DFT results

According to r2SCAN meta-GGA, MoTaN (P4/nmm) has a γ at τ_max of 21 % and a theoretical shear strength of the (001) planes in the a direction of 25.89 GPa. At the r2SCAN meta-GGA level, Ni₂La₃B₂N₃ (I4/mmm) shows a net magnetic moment μ of 0.00 μB/atom. At the r2SCAN meta-GGA level, KTl2ScF6 (Fm-3m) shows an atomic volume of 18.2 Å3/atom. At the r2SCAN+DMFT at 600 K, paramagnetic level, Ti₆N₅ (C2/m) shows a DMFT mass enhancement of 1.17, a DMFT-calculated electronic heat capacity coefficient per f.u. of 15.7 mJ/(mol K²), a DMFT instantaneous local magnetic moment of 1.469 Bohr magnetons, a long-time local moment from DMFT of 0.08 Bohr magnetons and a DMFT gap in the paramagnetic phase of 0.0 eV. At the HSE06 hybrid DFT level, sulvanite-type TaCu₃Te₄ shows a calculated smallest valence-to-conduction band separation at the same k-point of 2.25 eV and a calculated band gap in the presence of spin-orbit coupling of 1.60 eV. At the r2SCAN meta-GGA level, WMn2B4 (Immm) shows an atomic volume of 8.5 Å3/atom. At the r2SCAN+rVV10 level, SiSeS (Ima2) shows a net magnetic moment μ of 0.00 μB/atom. According to diffusion Monte Carlo on cohesion (with LDA's fixed nodes, against r2SCAN+rVV10), RbNaS (P4/nmm) has a cohesive energy correction ΔE_coh from diffusion quantum Monte Carlo of -0.06 eV/atom. At the r2SCAN+rVV10 level, La₃PN₅ (P3m1) shows a rigidity modulus of 36 GPa and a tensile modulus of 97 GPa. According to HSE06, with r2SCAN's spin-orbit correction, ordered CdTe₀.₅Se₀.₅ (P-4m2) has a calculated bandgap of the PV cell absorber of 1.14 eV. According to r2SCAN meta-GGA, Ga₆Pt₇Sc₄ (Im-3m) has an atomic volume of 16.4 Å3/atom. At the HSE06 hybrid DFT level, Mo₂MgLa₄O₁₂ (R-3) shows a formation energy of -2.93 eV/atom. At the r2SCAN meta-GGA level, Ni₈TmLi₃ (R3m) shows an atomic volume of 12.6 Å3/atom. According to r2SCAN+rVV10, the SnZnAsP (011) surface (I2₁2₁2₁) has a γ_surf of 0.87 J/m^2. According to HSE06 hybrid DFT, α-FeC₂O₄·2H₂O has a calculated band gap E_g of 2.73 eV. According to r2SCAN meta-GGA, Pt₁₂Ca₂Si₇ (P-3) has a net magnetic moment μ of 0.00 μB/atom.